[HSE06-D3(BJ)//r²SCAN+rVV10] amorphous SiO2 with 4.1 OH per nm², reaction OH* + OctPO3H2 → C8H18O3P* + H2O (OctPO3H2 = octylphosphonic acid), 2.90 nm² cell (remark: r2SCAN+rVV10 missed its lab check on barriers; one patch of a glass that a learned potential made; the slab has a lower form): activation barrier (from the adsorbed state) = 1.13 eV, transition-state energy (relative to the separated reactants) = -0.79 eV